DFT results

CdTh(PO4)2 [P-1]; r²SCAN; energy above hull (E_hull): 0.0 meV/atom; cohesive energy (E_coh): 5.84 eV per atom; density: 6.25 g/cc; formation energy per atom including spin-orbit coupling: -2.793 eV per atom
ErP (erbium monophosphide) [Fm-3m]; r²SCAN; mean Bader atomic volume of erbium: 15.3 Å3; mean Bader atomic volume of phosphorus: 28.7 Å3